| compound | space group | theory | energy of formation [eV per atom] |
|---|---|---|---|
| Al5Cu3IrRu | Cm | DFT (PBEsol) | -0.4 |